DFT results

Calculations on PtCo (P-6m2, no. 187) (using the CoCu cell parameters) with DFT-LDA yield a net moment of 0.98 μB/atom. Experimentally, unstrained PtCo (tetragonal, P4/mmm) has a saturation moment per atom of 1.18 μB. Calculations on NaMgNdHg (F-43m) with GGA-PBE (remark: not the ground state) yield a net moment of 1.03 μB/atom.